Computed values

NaAgCdGeSe4 (I-4) by rev-vdW-DF2 (remark: doubtful: it includes the strain energy of another functional's geometry) => mixing enthalpy with respect to I-4 Na2CdGeSe4 and I-4 Ag2CdGeSe4 -6.498 meV atom⁻¹